r²SCAN on r²SCAN+rVV10 geometries gives a W atom (in Cl4W; bonded to 4 Cl, and to 2 O of the surface) of reacted WCl5 (split into Cl4W (on Mo and O) and Cl (on Mo)) on Mo(110)-(2×1) with 0.5 ML of O in threefold hollow sites (coverage = 0.89/nm2) (remark: other products may be lower) a ground-state q_Bader(W) of 2.06 e and a W atomic spin moment (ground state) of 0.87 Bohr magnetons.